{"formula": "CuFeCoSnGe", "sg": "Pmma, #51", "xc": "AM05", "remark": "doubtful: it includes the strain energy of another functional's geometry", "E_mix (ref. CuFeCoGe2 and CuFeCoSn2, both Pmma) [meV atom⁻¹]": 24.07}